First-principles data

Calculations on the Be-Nb-V compound Be6Nb8V in Pm (two solute atoms far from each other) with OFR2 yield an average DOS within approximately ±0.4 eV of the Fermi level of 0.970 states/eV per atom.
Calculations on a neutral Pd interstitial (Pd_i) in Pd2AuSe3 (palladium gold selenide) in P-3m1 (cell size N_atoms = 36) with r²SCAN+SOC yield an average DOS within approximately ±0.4 eV of the Fermi level of 0.340 states/eV per atom.
Calculations on SnGe11 (tin germanide) in Pm with r²SCAN yield an average DOS within approximately ±0.4 eV of the Fermi level of 0.041 states/eV per atom.
Calculations on As substituting for S (site 6 of 6) in TaSn4S6Se4 in P3m1 (1 in 18) with HSE06+D3(BJ) yield an average DOS within approximately ±0.4 eV of the Fermi level of 0.215 states/eV per atom.
With PBEsol, we obtain for a neutral La-on-Mg antisite in SrMgLaIn in F-43m (32-atom cell) an average DOS within approximately ±0.4 eV of the Fermi level of 0.779 states/eV per atom.
With HSE06, we obtain for a neutral Ge-on-Au antisite defect (Ge_Au) in CaAuAl4Ge2 (calcium gold aluminum germanide) in R-3m (cell size N_atoms = 32) an average DOS within approximately ±0.4 eV of the Fermi level of 0.109 states/eV per atom.
With r²SCAN, we obtain for Ta substituting for Sc (3-fold site) in Sc4InN3 in P63/mmc (1 in 24) an average DOS within approximately ±0.4 eV of the Fermi level of 0.248 states/eV per atom.
Calculations on the Hf-Nb-Mn compound HfNbMn2 in P4/mmm with LDA yield an average DOS within approximately ±0.4 eV of the Fermi level of 0.893 states/eV per atom and a largest on-site spin moment of 0.003 μ_B.
With r²SCAN+SOC, we obtain for a neutral missing Nb atom (v_Nb) (site 5 of 5) in Ta-Nb-Mo compound TaNb14Mo in P4/mmm (cell size N_atoms = 32) an average DOS within approximately ±0.4 eV of the Fermi level of 1.178 states/eV per atom.
With LDA, we obtain for Y2BiTe (yttrium bismuth telluride) in R-3m an average DOS within approximately ±0.4 eV of the Fermi level of 0.439 states/eV per atom.
Calculations on a Mg atom occupying a Sc lattice site (Mg_Sc) in Sc-Ti-Ni compound ScTiNi in P-62m (on 1 of 9 sublattice sites) with HSE06 yield an average DOS within approximately ±0.4 eV of the Fermi level of 0.520 states/eV per atom.
With r²SCAN, we obtain for a neutral Pt-on-Pd antisite defect (Pt_Pd) in V-Co-Pt-Pd compound VCoPtPd in I-4m2 (cell size N_atoms = 32) (remark: doubtful) an average DOS within approximately ±0.4 eV of the Fermi level of 0.669 states/eV per atom, a spin polarisation near the Fermi level of -53.92 %, a net spin magnetic moment per cell of 2.353 μ_B and a largest on-site spin moment of 1.881 μ_B.